DFT results

crystal  case  method  remark  thermochemical reaction threshold ΔE(0 K) [eV]
gas-phase electron-impact dissociative ionization C2H5Br + e⁻ → CH3⁺ + CH2Br + 2e⁻  parent molecule: bromoethane  ωB97M-V//ωB97X-D3(BJ)  -  13.57
Se(SH)⁺ formation from gas-phase SeH(SH) (e⁻ + SeH(SH) → Se(SH)⁺ + H + 2e⁻)  -  r2SCAN-D4//ωB97X-D3(BJ)  not checked against measurements; a ground state's spin is unsure  11.78